With PBE+D3(BJ), we obtain for YBiTe2 in P3m1 (+3.6% shear strain between [1-100] and [0001]) (remark: doubtful) a density of states within about 0.4 eV of the Fermi level of 0.495 states/eV per atom.
With optB88-vdW, we obtain for TaNb3S8 in P-6m2 (remark: doubtful) a density of states within about 0.4 eV of the Fermi level of 0.680 states/eV per atom.
With PBE+D3(BJ), we obtain for Hg2Sb2Te5 in #164 (P-3m1 order with 29% unlike pairs) a density of states within about 0.4 eV of the Fermi level of 0.303 states/eV per atom.
Calculations on Hf3Zr4N7 in C2/m with GGA-PBE yield a density of states within about 0.4 eV of the Fermi level of 0.324 states/eV per atom.